{"formula": "diamond cubic Si", "sg": "Fd-3m", "case": "interstitial Sc, charge +1, spin 1, about C3v symmetry, nucleus: Si with 4 Si at 2.35 to 2.48 Å and 1 Sc at 2.77 Å, 2.77 Å from the atom with the most spin, mean of 3 alike", "xc": "DD-PBE0 on HSE06 geometries", "remark": "the ground state is unsure; the isotropic part lacks core polarization", "A_iso(²⁹Si) [MHz]": 3.56, "axial spin-dipolar term b of the ²⁹Si A-tensor (A∥ = a_iso + 2b) [MHz]": -1.53}